At the r2SCAN level, Fe5Pt in Cmmm shows a density of states within about 0.2 eV of the Fermi energy of 0.401 states/eV per atom, a DOS spin polarization near EF of -35.42 % and a maximum atom-resolved spin moment of 2.986 μB.
According to PET-OMat-S+D3(BJ) (machine-learned potential), CuIn2SbSe2 in I-4m2 has an enthalpy of formation of -0.22 eV/atom.